Computed values

formula & symmetry & case & theory & remark & result \\
\hline
Ca4Al2Si2O11 & C2 & - & r2SCAN meta-GGA & - & rigidity modulus 89 GPa; elastic modulus 223 GPa \\
LiCo2Ni & Immm & - & a learned potential, on slabs that it relaxed and DFT didn't & - & mean surface energy γ of the equilibrium morphology (slabs relaxed by ML force field, not by DFT) 1.54 J/m²; fractional contribution of the dominant facet family to the Wulff surface area, using MLFF-relaxed rather than DFT-relaxed slabs 33 %; flatness of the equilibrium crystal shape from slabs relaxed with a machine-learning potential rather than DFT 1.15; elongation of the Wulff construction from slabs optimized with a machine learning interatomic potential but not with DFT 1.16; equilibrium morphology sphericity (slabs optimised by ML potential, not by DFT) 0.94 \\
orthorhombic CoWB$_3$ & Cmcm & - & r2SCAN meta-GGA & - & compression modulus 335 GPa \\
trigonal BaSb$_2$O$_6$ & P$\bar{3}$1m & (2$\bar{1}$$\bar{1}$2) facet & r2SCAN meta-GGA & - & surface energy γ 0.95 J/m² \\
orthorhombic CdMgAs$_4$ & F222 & - & r2SCAN meta-GGA & - & ρ 4.87 g/cc; signed distance to the hull of all other phases (positive above) 25 meV per atom; atomisation energy per atom 2.66 eV/atom \\
cubic antiperovskite ZnNi$_3$N & - & - & DFT (PBEsol) & - & compression modulus 223 GPa \\
orthorhombic La$_3$Ge$_2$Si & Pnma & - & r2SCAN meta-GGA & - & net spin moment 0.00 μB/atom \\
Y3O3SeF & R-3m & - & r²SCAN+rVV10 & - & net spin moment 0.00 μB/atom \\
hexagonal Mo$_3$W$_3$Ga$_2$Te$_6$ & P$\bar{6}$ & - & r²SCAN+rVV10 & - & E$_f$ -0.11 eV/atom \\
cubic SnAlLaBaO$_6$ & F$\bar{4}$3m & - & a calculation of effective masses (r²SCAN on HSE06's structure, without spin-orbit coupling) & or more & effective electron mass m$_n$* in the direction of lowest mass 50.00 m_0; m*$_e$ along the heaviest axis 50 m_0 \\
Nd2Ir2O7 & Fd-3m & species: O2 & r2SCAN meta-GGA & - & energy cost of O$_2$ loss 2.85 eV per molecule; first-step weight loss due to O$_2$ release 4.5 % \\
Rb3NbO4 & P213 & - & HSE06 hybrid DFT & - & E$_f$ -2.19 eV/atom \\
monoclinic TiHf$_8$ScN$_{12}$ & P2/m & - & r2SCAN meta-GGA & - & largest local moment 0.49 Bohr magnetons; saturation magnetic polarisation J$_s$ 0.00 T; absolute spin polarisation at the Fermi level 0.00 %; energetic preference for ferromagnetism over the lowest-lying alternative ordering -17 meV per magnetic atom \\
hexagonal Mo$_3$TiNa$_2$N$_6$ & P6$_3$/mcm & - & r2SCAN meta-GGA & - & atomic volume 9.9 A^3/atom \\
hexagonal Pd$_2$Te$_3$S & P6$_3$/mmc & - & r²SCAN+rVV10 & - & compression modulus 70 GPa \\
orthorhombic PtRbCs$_5$Te$_2$ & Pnma & (100) facet & r²SCAN+rVV10 & - & surface energy γ 0.28 J/m² \\
BaSm2WON4 & I4/mcm & - & r2SCAN meta-GGA & - & atomic volume 15.4 A^3/atom \\
orthorhombic Al$_4$Rb$_5$Si$_4$ & Cmmm & - & DFT (PBEsol) & - & E$_f$ -0.05 eV/atom \\
tetragonal Ti$_2$InN$_2$ & P4/nmm & - & r2SCAN meta-GGA & - & atomic volume 13.1 A^3/atom \\
Fe4Co3Pt & R-3m & - & r²SCAN, from the Fermi surface & - & mean plasma frequency 6.37 eV \\
monoclinic Th$_8$BiBa$_{22}$TlS$_{56}$ & Cm & - & r²SCAN+rVV10 & - & atomic volume 28.2 A^3/atom \\
γ-In$_2$Se$_3$ & - & (11$\bar{2}$0) facet & band alignment (HSE06, as a correction to r²SCAN+rVV10) & a learned potential puts a cut that couldn't be used 0.11 J/m² lower & band-edge margin for hydrogen production at pH 7 with the HSE06 hybrid functional -0.32 eV; depth of the valence band edge below the water oxidation level at pH 7 with the HSE06 hybrid functional 1.06 eV; lesser of the H₂ and O₂ evolution margins in neutral water at the lowest-energy facet with the HSE06 hybrid functional -0.32 eV \\
orthorhombic TaThGaBaN$_3$ & Cmcm & - & r2SCAN meta-GGA & - & E$_{surf}$ for the lowest-energy termination of the most easily formed face 0.47 J/m² \\
Ti2Nb5Ga3Al20 & Cmmm & - & r2SCAN meta-GGA & - & ρ 4.61 g/cc; signed distance to the hull of all other phases (positive above) 23 meV per atom; atomisation energy per atom 4.48 eV/atom; total DOS at the Fermi energy 0.15 per eV per atom \\